DFT results

a 6-atom Re cluster on monolayer 1T-HfS2 was studied in r²SCAN+rVV10 (remark: this method missed its lab check; reactions weren't searched for, so a lower one may exist), where its energy difference E(surface bonds broken) − E(lowest intact form) equals -1.08 eV.

Within r²SCAN+rVV10, a 2-atom niobium nucleus on the clean GaN(10-10) surface (remark: this method missed its lab check; reactions weren't searched for, so a lower one may exist) is found to have an energy difference E(surface bonds broken) − E(lowest intact form) of -0.73 eV.

Pt 4-atom cluster supported on TiN(111) with a complete NH layer occupying the next layer of N sites was studied in r²SCAN+rVV10 (remark: an idealized termination; this method missed its lab check; reactions weren't searched for, so a lower one may exist), where its energy difference E(surface bonds broken) − E(lowest intact form) equals -1.34 eV.